First-principles data

* PdNi2 (space group P-3m1): PBE volume 13 Å³ per atom
* TaWMoP3 (space group P3m1): revTPSS volume 15 Å³ per atom
* PtAuNi2Si2 (space group P3m1): LDA volume 13 Å³ per atom
* MgSiSb2 (space group R3m): r2SCAN volume 31 Å³ per atom
* ordered Al0.5In0.5BSb2 (space group P-4m2), +2% biaxial strain in the (110) plane: PBE volume 26 Å³ per atom
* ZnPtO3 (space group Cmcm), at 2 GPa: PBE volume 11 Å³ per atom
* ordered GaP0.5As0.5 (space group P3m1): GFN1-xTB (tight binding) volume 23 Å³ per atom
* Ti3W3C5 (space group Cm), +1.6% biaxial strain in the (001) plane: PET-OMat-S (machine-learned potential) volume 11 Å³ per atom